DFT results

Formula  System  Functional  Remark  net Rh GPC at 100 °C [atoms/nm²]  net Rh GPC at 300 °C [atoms/nm²]
thermal Rh ALD on Rh(111) using a CpRh(CO)2/HI/H<sub>2</sub> pulse sequence  doses: 10 Pa for 2 s then 100 Pa for 10 s then 100 Pa for 10 s, with 5 s purges  a mean-field microkinetic model on optB88-vdW//rev-vdW-DF2 (worse than guessing on published processes)  this model missed its lab check; the model has no sink for the precursor's carbon, so any that stays limits growth; self-limited growth, with solid C favoured  0.25  5.7